DFT results

ZrTi3S4Se4 [P3m1, #156]
functional: rev-vdW-DF2
density of states within about 0.4 eV of the Fermi level: 0.280 states/eV per atom

B2 RhMn
functional: SCAN
remark: not the ground state
density of states within about 0.4 eV of the Fermi level: 0.931 states/eV per atom
largest spin moment on one atom: 3.922 μB
experiment: RhMn (tetragonal CuAu (L1_0) type, P4/mmm): ordered moment = 2.3 μB (for Mn, 77 K, neutron diffraction)

Zr6GaAl5 [C2/m]
functional: LDA
density of states within about 0.4 eV of the Fermi level: 0.700 states/eV per atom

Si3C2Ge [P3m1, #156], at 20 GPa
functional: r2SCAN
density of states within about 0.4 eV of the Fermi level: 0.158 states/eV per atom